Simulation summary

crystal  space group  method  remark  excess enthalpy over a mechanical mixture of Cmcm Hf3N2O3 and Cmcm Ge3N2O3 [meV/atom]
Hf3Ge3N4O6  Amm2  DFT (PBE)  doubtful: it includes the strain energy of another functional's geometry  90.79